According to r2SCAN+rVV10, a film of Fm-3m Al(111) on Fd-3m LaNi2(111) has a shortest interatomic distance across the interface of 2.41 angstrom.